Relaxed structures from a DFT study of interstitial F at the Frank partial of vacancy type in Si (Fd-3m)

They can include metastable forms and reference structures, such as a clean host or a free molecule. Learned potentials proposed many of the starting structures, and made any amorphous part.

The defect in the dipole's cell (FSi616, charge -3), relaxed in r2SCAN:
617
Lattice="21.269 -20.057 -2.2998 19.0102 20.057 1.6686 0 0 15.3992" pbc="T T T"
Si 31.876 -7.042 -0.559
Si 34.048 -6.035 -0.584
Si 34.063 -3.648 -0.608
Si 29.592 -3.096 -0.616
Si 36.292 -2.777 -0.623
Si 23.007 -13.389 -0.361
Si 23.046 -11.037 -0.365
Si 29.733 -10.606 -0.447
Si 25.276 -10.169 -0.395
Si 25.314 -7.81 -0.396
Si 20.751 -7.299 -0.358
Si 27.501 -6.8 -0.436
Si 20.741 -4.991 -0.353
Si 27.538 -4.422 -0.419
Si 22.945 -4.219 -0.363
Si 18.594 -1.134 -0.367
Si 18.446 -17.271 -0.336
Si 20.718 -16.523 -0.344
Si 20.751 -14.173 -0.34
Si 16.19 -13.32 -0.3
Si 16.208 -10.958 -0.293
Si 18.491 -10.34 -0.328
Si 18.509 -8.021 -0.336
Si 14.023 -6.881 -0.292
Si 14.038 -4.547 -0.329
Si 16.344 -4.167 -0.345
Si 22.769 -1.937 -0.294
Si 11.761 -9.716 -0.19
Si 11.733 -7.33 -0.161
Si 24.881 -1.118 -0.226
Si 7.359 -6.06 -0.082
Si 24.855 1.149 -0.128
Si 7.392 -3.645 -0.043
Si 9.661 -2.894 -0.047
Si 2.823 -0.388 0.044
Si 27.138 1.37 0.012
Si 7.306 0.431 0.13
Si 9.542 -0.355 0.243
Si 30.74 0.372 1.031
Si 32.978 -0.411 1.193
Si 30.745 -3.875 1.303
Si 32.923 -2.848 1.306
Si 13.175 -1.366 1.274
Si 39.716 -0.377 1.307
Si 37.473 0.402 1.282
Si 30.735 -6.302 1.365
Si 15.453 -1.133 1.432
Si 30.62 2.913 1.379
Si 32.891 3.658 1.371
Si 32.925 6.076 1.412
Si 26.378 -13.268 1.537
Si 26.418 -10.892 1.524
Si 28.594 -9.886 1.483
Si 28.641 -7.498 1.475
Si 24.146 -7.144 1.536
Si 26.331 -3.866 1.525
Si 15.419 1.133 1.529
Si 28.547 7.367 1.505
Si 28.519 9.747 1.529
Si 21.867 -17.288 1.578
Si 24.123 -16.496 1.57
Si 17.325 -14.122 1.617
Si 24.152 -14.134 1.561
Si 19.603 -13.422 1.59
Si 19.636 -11.083 1.591
Si 21.893 -10.319 1.564
Si 15.114 -10.096 1.641
Si 21.915 -7.985 1.562
Si 15.113 -7.752 1.627
Si 17.404 -7.242 1.592
Si 17.423 -4.943 1.58
Si 24.14 -4.814 1.553
Si 19.643 -4.227 1.574
Si 12.966 -3.655 1.594
Si 19.611 -1.92 1.565
Si 21.756 -1.153 1.626
Si 17.528 1.954 1.604
Si 26.261 6.897 1.618
Si 24.078 10.972 1.618
Si 24.095 13.334 1.626
Si 12.839 -10.65 1.715
Si 26.081 -1.577 1.709
Si 21.701 1.148 1.678
Si 17.341 4.234 1.679
Si 23.937 4.181 1.666
Si 12.753 4.436 1.738
Si 26.241 4.561 1.654
Si 19.544 5.005 1.671
Si 19.535 7.313 1.677
Si 14.975 7.822 1.714
Si 21.777 8.035 1.657
Si 15.017 10.181 1.715
Si 21.795 10.354 1.651
Si 17.245 11.05 1.686
Si 17.283 13.402 1.683
Si 19.537 14.187 1.662
Si 19.569 16.537 1.668
Si 21.84 17.286 1.661
Si 8.414 -7 1.828
Si 10.66 -6.374 1.789
Si 10.662 -3.957 1.836
Si 23.847 1.908 1.776
Si 12.789 6.814 1.752
Si 10.566 10.614 1.766
Si 3.979 -3.56 1.911
Si 6.248 -2.812 1.9
Si 3.995 2.789 1.944
Si 10.684 3.144 1.931
Si 6.226 3.648 1.935
Si 6.247 6.039 1.909
Si 8.418 7.048 1.877
Si 6.194 -0.4 2.03
Si 27.696 0.132 2.005
Si 3.959 0.398 1.981
Si 10.556 0.678 2.226
Si 29.74 -0.659 2.914
Si 12.599 -0.117 3.141
Si 34.092 0.412 3.145
Si 34.06 -3.635 3.234
Si 29.608 -3.129 3.227
Si 36.292 -2.775 3.227
Si 36.329 -0.383 3.193
Si 31.878 -7.041 3.287
Si 34.046 -6.027 3.259
Si 34.034 2.825 3.28
Si 36.305 3.572 3.265
Si 29.624 3.971 3.346
Si 29.734 -10.606 3.401
Si 27.504 -6.799 3.412
Si 27.533 -4.419 3.425
Si 16.451 -1.898 3.377
Si 14.21 1.592 3.45
Si 29.622 6.392 3.395
Si 31.869 7.018 3.354
Si 18.445 -17.272 3.515
Si 20.717 -16.523 3.505
Si 20.75 -14.173 3.511
Si 23.007 -13.389 3.489
Si 23.045 -11.037 3.484
Si 18.489 -10.342 3.522
Si 25.276 -10.169 3.454
Si 18.507 -8.023 3.514
Si 25.314 -7.808 3.453
Si 20.749 -7.301 3.492
Si 20.738 -4.993 3.497
Si 14.037 -4.549 3.521
Si 16.343 -4.168 3.505
Si 22.941 -4.221 3.486
Si 18.594 -1.135 3.48
Si 18.537 1.167 3.532
Si 25.171 7.765 3.547
Si 25.17 10.11 3.535
Si 27.442 10.672 3.468
Si 16.188 -13.323 3.551
Si 16.206 -10.961 3.558
Si 14.022 -6.883 3.557
Si 22.759 -1.94 3.556
Si 24.868 -1.12 3.627
Si 20.682 1.933 3.593
Si 27.318 3.668 3.578
Si 13.952 3.879 3.638
Si 20.639 4.24 3.592
Si 16.144 4.828 3.614
Si 22.858 4.956 3.589
Si 16.141 7.157 3.631
Si 22.88 7.255 3.579
Si 18.372 7.998 3.607
Si 18.395 10.331 3.607
Si 13.878 10.902 3.647
Si 20.651 11.096 3.581
Si 13.918 13.275 3.636
Si 20.682 13.435 3.583
Si 16.141 14.148 3.611
Si 22.96 14.134 3.559
Si 16.166 16.51 3.602
Si 18.422 17.304 3.596
Si 11.761 -9.721 3.658
Si 11.732 -7.334 3.688
Si 24.836 1.146 3.726
Si 11.651 7.509 3.69
Si 11.705 9.894 3.684
Si 7.359 -6.059 3.769
Si 7.392 -3.644 3.808
Si 9.661 -2.893 3.804
Si 9.535 3.89 3.849
Si 9.559 6.314 3.8
Si 2.824 -0.389 3.895
Si 0.581 0.392 3.871
Si 27.115 1.375 3.875
Si 7.362 2.862 3.863
Si 7.308 0.43 3.98
Si 9.543 -0.356 4.093
Si 30.74 0.362 4.91
Si 32.979 -0.417 5.044
Si 13.177 -1.367 5.124
Si 37.465 0.401 5.131
Si 30.738 -6.309 5.213
Si 30.752 -3.883 5.16
Si 32.927 -2.852 5.158
Si 39.71 -0.377 5.154
Si 30.618 2.906 5.229
Si 32.889 3.654 5.224
Si 28.595 -9.887 5.332
Si 28.641 -7.498 5.324
Si 15.455 -1.134 5.282
Si 32.922 6.072 5.263
Si 28.551 7.351 5.342
Si 21.866 -17.288 5.428
Si 24.122 -16.496 5.419
Si 24.151 -14.134 5.41
Si 19.602 -13.424 5.441
Si 26.378 -13.268 5.386
Si 19.635 -11.084 5.441
Si 26.418 -10.892 5.373
Si 21.892 -10.32 5.414
Si 21.914 -7.986 5.412
Si 17.403 -7.243 5.441
Si 24.145 -7.145 5.386
Si 17.422 -4.944 5.43
Si 24.139 -4.816 5.401
Si 19.642 -4.228 5.424
Si 26.331 -3.866 5.375
Si 12.967 -3.655 5.444
Si 19.605 -1.921 5.415
Si 15.42 1.133 5.379
Si 28.521 9.737 5.371
Si 17.323 -14.124 5.468
Si 15.112 -10.098 5.491
Si 15.112 -7.753 5.477
Si 21.749 -1.153 5.476
Si 21.693 1.148 5.529
Si 17.53 1.953 5.453
Si 17.341 4.233 5.529
Si 23.939 4.181 5.512
Si 26.245 4.559 5.5
Si 19.544 5.004 5.521
Si 26.262 6.895 5.466
Si 19.536 7.312 5.527
Si 21.777 8.034 5.508
Si 21.795 10.353 5.501
Si 24.078 10.972 5.468
Si 17.245 11.05 5.536
Si 24.095 13.334 5.476
Si 17.283 13.402 5.532
Si 19.538 14.187 5.513
Si 19.569 16.537 5.519
Si 21.84 17.285 5.511
Si 12.838 -10.653 5.565
Si 10.661 -6.376 5.638
Si 26.07 -1.579 5.559
Si 23.837 1.91 5.63
Si 12.753 4.435 5.588
Si 12.788 6.812 5.602
Si 14.976 7.821 5.564
Si 15.018 10.179 5.565
Si 10.567 10.615 5.614
Si 8.415 -7.004 5.676
Si 10.662 -3.958 5.686
Si 8.418 7.048 5.726
Si 3.979 -3.561 5.761
Si 6.247 -2.812 5.75
Si 3.962 0.398 5.83
Si 3.996 2.79 5.794
Si 10.683 3.143 5.78
Si 6.227 3.648 5.784
Si 6.248 6.039 5.759
Si 6.196 -0.4 5.879
Si 27.685 0.126 5.857
Si 10.557 0.677 6.076
Si 29.723 -0.678 6.771
Si 36.327 -0.385 7.045
Si 12.6 -0.118 6.991
Si 34.086 0.406 7.002
Si 31.879 -7.044 7.137
Si 34.047 -6.03 7.109
Si 34.061 -3.639 7.088
Si 29.604 -3.141 7.077
Si 36.292 -2.777 7.078
Si 34.032 2.821 7.134
Si 36.303 3.569 7.117
Si 16.451 -1.898 7.229
Si 29.62 3.978 7.196
Si 29.619 6.394 7.24
Si 31.867 7.015 7.207
Si 23.007 -13.389 7.338
Si 23.046 -11.037 7.334
Si 29.733 -10.607 7.25
Si 25.276 -10.169 7.303
Si 25.313 -7.809 7.303
Si 20.749 -7.301 7.341
Si 27.503 -6.803 7.262
Si 20.738 -4.994 7.346
Si 27.529 -4.424 7.276
Si 22.941 -4.221 7.336
Si 18.595 -1.135 7.333
Si 14.211 1.592 7.299
Si 27.445 10.666 7.314
Si 18.442 -17.272 7.369
Si 20.715 -16.523 7.355
Si 20.75 -14.173 7.36
Si 16.184 -13.325 7.402
Si 16.205 -10.962 7.408
Si 18.488 -10.343 7.371
Si 18.507 -8.023 7.363
Si 14.022 -6.883 7.407
Si 14.038 -4.549 7.37
Si 16.344 -4.168 7.355
Si 22.751 -1.941 7.406
Si 18.536 1.166 7.383
Si 20.68 1.933 7.447
Si 27.317 3.667 7.425
Si 20.642 4.24 7.442
Si 22.862 4.955 7.438
Si 22.882 7.254 7.429
Si 25.172 7.764 7.396
Si 25.171 10.109 7.384
Si 20.651 11.095 7.431
Si 20.683 13.434 7.433
Si 22.96 14.134 7.409
Si 18.421 17.303 7.446
Si 11.762 -9.72 7.508
Si 11.733 -7.333 7.538
Si 24.857 -1.12 7.477
Si 13.952 3.878 7.488
Si 16.144 4.827 7.465
Si 16.142 7.156 7.481
Si 11.651 7.508 7.539
Si 18.372 7.997 7.457
Si 11.705 9.894 7.532
Si 18.396 10.331 7.456
Si 13.877 10.904 7.494
Si 13.916 13.279 7.482
Si 16.14 14.149 7.459
Si 16.165 16.51 7.452
Si 7.36 -6.061 7.617
Si 24.834 1.146 7.575
Si 9.558 6.313 7.649
Si 7.393 -3.646 7.657
Si 9.661 -2.894 7.653
Si 2.826 -0.389 7.741
Si 0.584 0.393 7.716
Si 27.113 1.372 7.725
Si 7.361 2.862 7.713
Si 9.534 3.889 7.699
Si 7.307 0.43 7.83
Si 9.543 -0.355 7.943
Si 30.713 0.341 8.751
Si 32.97 -0.421 8.902
Si 30.75 -3.889 9.012
Si 32.925 -2.855 9.008
Si 13.176 -1.367 8.974
Si 39.717 -0.377 8.999
Si 37.476 0.401 8.976
Si 30.739 -6.313 9.062
Si 15.454 -1.134 9.133
Si 30.604 2.896 9.072
Si 32.88 3.64 9.078
Si 32.92 6.062 9.114
Si 26.378 -13.268 9.236
Si 26.418 -10.893 9.223
Si 28.594 -9.888 9.181
Si 28.64 -7.501 9.174
Si 24.145 -7.145 9.235
Si 26.328 -3.865 9.226
Si 15.42 1.133 9.23
Si 28.551 7.353 9.192
Si 28.521 9.737 9.22
Si 21.865 -17.288 9.277
Si 24.122 -16.496 9.269
Si 17.326 -14.121 9.317
Si 24.151 -14.134 9.26
Si 19.603 -13.421 9.29
Si 19.636 -11.082 9.291
Si 21.893 -10.319 9.263
Si 15.113 -10.096 9.34
Si 21.915 -7.985 9.261
Si 15.113 -7.752 9.326
Si 17.404 -7.242 9.291
Si 17.424 -4.943 9.28
Si 24.139 -4.816 9.25
Si 19.644 -4.227 9.275
Si 12.966 -3.655 9.293
Si 19.609 -1.92 9.268
Si 21.754 -1.153 9.331
Si 17.529 1.953 9.305
Si 26.263 6.895 9.315
Si 24.079 10.971 9.317
Si 24.096 13.333 9.325
Si 12.84 -10.653 9.414
Si 26.059 -1.578 9.407
Si 21.697 1.148 9.38
Si 17.342 4.233 9.379
Si 23.943 4.18 9.363
Si 12.753 4.436 9.438
Si 26.249 4.56 9.351
Si 19.546 5.004 9.371
Si 19.536 7.312 9.377
Si 14.975 7.822 9.413
Si 21.778 8.034 9.357
Si 15.017 10.181 9.413
Si 21.796 10.353 9.351
Si 17.245 11.05 9.385
Si 17.283 13.401 9.381
Si 19.537 14.187 9.362
Si 19.569 16.537 9.368
Si 21.84 17.285 9.36
Si 8.415 -7.004 9.526
Si 10.661 -6.375 9.488
Si 10.662 -3.957 9.536
Si 23.841 1.908 9.483
Si 12.788 6.814 9.452
Si 10.567 10.612 9.463
Si 3.979 -3.56 9.61
Si 6.248 -2.812 9.599
Si 3.994 2.789 9.644
Si 10.684 3.144 9.63
Si 6.226 3.647 9.634
Si 6.247 6.039 9.608
Si 8.418 7.048 9.575
Si 6.194 -0.4 9.729
Si 27.677 0.119 9.706
Si 3.959 0.398 9.68
Si 10.556 0.678 9.926
Si 29.693 -0.722 10.624
Si 12.599 -0.118 10.841
Si 34.061 -3.64 10.939
Si 29.59 -3.159 10.928
Si 36.296 -2.78 10.927
Si 36.345 -0.391 10.885
Si 34.118 0.395 10.855
Si 31.876 -7.04 10.992
Si 34.047 -6.03 10.959
Si 34.029 2.811 10.995
Si 36.293 3.573 10.968
Si 29.733 -10.605 11.101
Si 27.5 -6.809 11.112
Si 27.523 -4.435 11.127
Si 16.451 -1.897 11.079
F 31.529 1.467 11.114
Si 14.21 1.592 11.149
Si 29.623 3.987 11.063
Si 29.616 6.395 11.093
Si 31.866 7.016 11.055
Si 18.444 -17.272 11.212
Si 20.716 -16.524 11.205
Si 20.75 -14.174 11.21
Si 23.006 -13.39 11.188
Si 16.191 -13.314 11.25
Si 23.045 -11.038 11.184
Si 18.493 -10.337 11.221
Si 25.275 -10.171 11.154
Si 18.51 -8.019 11.213
Si 25.311 -7.812 11.153
Si 20.752 -7.298 11.191
Si 20.741 -4.991 11.196
Si 14.038 -4.548 11.22
Si 16.344 -4.168 11.205
Si 22.945 -4.219 11.187
Si 18.594 -1.135 11.183
Si 18.537 1.167 11.234
Si 25.174 7.763 11.247
Si 25.172 10.108 11.234
Si 27.445 10.667 11.164
Si 16.21 -10.954 11.257
Si 14.023 -6.882 11.257
Si 22.762 -1.939 11.261
Si 24.871 -1.118 11.339
Si 20.682 1.933 11.297
Si 27.321 3.673 11.278
Si 13.952 3.879 11.338
Si 20.643 4.24 11.292
Si 16.144 4.828 11.314
Si 22.864 4.955 11.288
Si 16.141 7.157 11.33
Si 22.883 7.254 11.279
Si 18.372 7.998 11.306
Si 18.395 10.331 11.306
Si 13.877 10.904 11.344
Si 20.651 11.095 11.281
Si 13.916 13.278 11.332
Si 20.682 13.435 11.282
Si 16.141 14.146 11.308
Si 22.96 14.134 11.258
Si 16.166 16.507 11.302
Si 18.422 17.304 11.295
Si 11.762 -9.72 11.356
Si 11.733 -7.333 11.387
Si 24.846 1.149 11.427
Si 11.651 7.51 11.389
Si 11.704 9.896 11.384
Si 7.359 -6.061 11.467
Si 7.392 -3.645 11.507
Si 9.66 -2.893 11.503
Si 9.534 3.89 11.549
Si 9.559 6.315 11.499
Si 2.822 -0.388 11.593
Si 0.579 0.392 11.568
Si 27.126 1.378 11.577
Si 7.361 2.862 11.562
Si 7.306 0.43 11.68
Si 9.542 -0.356 11.793
Si 30.862 0.484 12.427
Si 13.176 -1.367 12.824
Si 33.012 -0.46 12.763
Si 37.469 0.4 12.829
Si 30.733 -6.304 12.918
Si 30.736 -3.877 12.876
Si 32.927 -2.872 12.869
Si 39.712 -0.377 12.855
Si 32.87 3.673 12.937
Si 28.594 -9.887 13.033
Si 28.639 -7.498 13.027
Si 15.453 -1.133 12.982
Si 30.578 2.972 13.006
Si 32.929 6.081 12.967
Si 28.55 7.356 13.044
Si 21.867 -17.288 13.127
Si 24.122 -16.496 13.119
Si 24.151 -14.134 13.11
Si 19.604 -13.422 13.14
Si 26.378 -13.268 13.086
Si 19.637 -11.082 13.14
Si 26.418 -10.892 13.074
Si 21.893 -10.318 13.114
Si 21.916 -7.984 13.112
Si 17.406 -7.24 13.141
Si 24.147 -7.143 13.087
Si 17.425 -4.942 13.13
Si 24.144 -4.814 13.102
Si 19.644 -4.226 13.124
Si 26.335 -3.864 13.081
Si 12.966 -3.655 13.143
Si 19.609 -1.92 13.117
Si 15.419 1.133 13.079
Si 28.521 9.74 13.072
Si 17.326 -14.121 13.165
Si 15.116 -10.092 13.19
Si 15.115 -7.749 13.176
Si 21.753 -1.153 13.18
Si 21.699 1.149 13.231
Si 17.529 1.954 13.154
Si 17.342 4.234 13.228
Si 23.942 4.181 13.215
Si 26.248 4.56 13.202
Si 19.546 5.005 13.22
Si 26.263 6.895 13.168
Si 19.536 7.313 13.227
Si 21.778 8.034 13.207
Si 21.796 10.353 13.2
Si 24.079 10.971 13.167
Si 17.245 11.05 13.235
Si 24.095 13.333 13.175
Si 17.282 13.402 13.232
Si 19.537 14.187 13.212
Si 19.569 16.537 13.218
Si 21.84 17.285 13.21
Si 12.841 -10.643 13.266
Si 10.661 -6.375 13.337
Si 26.102 -1.571 13.259
Si 23.844 1.91 13.331
Si 12.752 4.436 13.287
Si 12.787 6.814 13.301
Si 14.975 7.822 13.263
Si 15.017 10.181 13.264
Si 10.567 10.615 13.315
Si 8.415 -7.003 13.376
Si 10.662 -3.958 13.385
Si 6.247 -2.812 13.449
Si 8.418 7.049 13.426
Si 3.979 -3.56 13.46
Si 27.737 0.125 13.543
Si 3.959 0.398 13.529
Si 3.995 2.79 13.493
Si 10.683 3.144 13.48
Si 6.226 3.648 13.484
Si 6.248 6.04 13.458
Si 6.194 -0.4 13.579
Si 10.556 0.677 13.775
Si 29.821 -0.647 14.382
Si 36.337 -0.384 14.748
Si 12.599 -0.117 14.691
Si 34.104 0.407 14.699
Si 34.034 2.825 14.826
Si 36.304 3.571 14.814
Si 16.451 -1.897 14.928
Si 29.607 4.031 14.933
Si 31.87 7.029 14.905
Si 14.21 1.592 14.999
Si 29.616 6.427 14.961
Si 27.444 10.668 15.015
Si 18.537 1.167 15.083
Si 20.682 1.934 15.145
Si 27.314 3.673 15.136
Si 20.642 4.241 15.142
Si 22.862 4.956 15.138
Si 22.881 7.255 15.129
Si 25.172 7.765 15.097
Si 25.171 10.11 15.085
Si 20.651 11.096 15.13
Si 20.682 13.435 15.132
Si 22.96 14.134 15.108
Si 18.421 17.304 15.145
Si 13.952 3.879 15.187
Si 16.144 4.828 15.163
Si 16.141 7.157 15.18
Si 11.651 7.509 15.239
Si 18.372 7.998 15.156
Si 11.704 9.896 15.234
Si 18.395 10.331 15.156
Si 13.877 10.904 15.195
Si 13.915 13.278 15.183
Si 16.14 14.147 15.161
Si 16.166 16.508 15.152
Si 9.558 6.314 15.35
Si 0.581 0.393 15.419
Si 7.361 2.862 15.412
Si 9.534 3.89 15.399
